Simulation summary

formula & space group & case & method & result \\
\hline
Co2NiCdN & P4/mmm & - & WC & DOS within ~0.2 eV of E$_F$ 0.977 states/eV per atom; spin polarisation of the electronic states near the Fermi level -50.16 %; maximum local spin moment 0.985 μB \\
Al$_2$Ti$_5$ & C2/m & under 6 GPa & optB88-vdW & DOS within ~0.2 eV of E$_F$ 1.041 states/eV per atom \\
RhMnTiHf & P4mm & - & MS-PBEl & DOS within ~0.2 eV of E$_F$ 0.233 states/eV per atom; avg. Fermi velocity v$_F$ 3.937 10⁵ m/s \\
Ti6SnTe2 & P-62m & - & SCAN & DOS within ~0.2 eV of E$_F$ 0.903 states/eV per atom; spin polarisation of the electronic states near the Fermi level 43.63 %; maximum local spin moment 0.406 μB \\
PtSrSi$_2$ & R$\bar{3}$m & - & DFT-PBEsol & DOS within ~0.2 eV of E$_F$ 0.312 states/eV per atom; avg. Fermi velocity v$_F$ 6.683 10⁵ m/s; isotropic shear modulus μ (Hill approximation) 30.84 GPa; Hill-averaged Young's modulus 82.82 GPa; single-crystal elastic constant C11 183.2 GPa; single-crystal elastic constant C12 110.1 GPa \\
CuCo2Al3 & P4/mmm & on the lattice of AgCo2Al3 & DFT-PBEsol & DOS within ~0.2 eV of E$_F$ 0.449 states/eV per atom \\
Gd2BiO2 & I4/mmm & +2% biaxial strain in the (001) plane, other dimensions held & BLYP+U & DOS within ~0.2 eV of E$_F$ 0.138 states/eV per atom; spin polarisation of the electronic states near the Fermi level -0.87 %; maximum local spin moment 6.849 μB \\
Pt$_4$VMnTa$_2$ & Cmmm & - & DFT (LDA) & DOS within ~0.2 eV of E$_F$ 0.718 states/eV per atom; spin polarisation of the electronic states near the Fermi level 7.73 %; maximum local spin moment 2.547 μB \\